Calculated properties

At the GGA-PBEsol level, the band of the symmetric Si-C stretch of CH3 bonded to Si (mixed with the symmetric Si-O stretch of O bonded to two Si; one mode per cell) at the reacting site before the step O-SiMe3* + GaMe3 → O-GaMe2* + SiMe4 (earlier: SiMe3(NMe2) binds at O-H and loses NMe2 as HNMe2) on Q³ α-cristobalite SiO<sub>2</sub>(101) surface (4.9 SiOH nm⁻²) (slab model with a cell area of 1.6 nm²) (remark: not checked against measurements; less sure, as it couples to atoms that were held) shows an infrared intensity per cell for polarization perpendicular to the surface of 4.9 km/mol.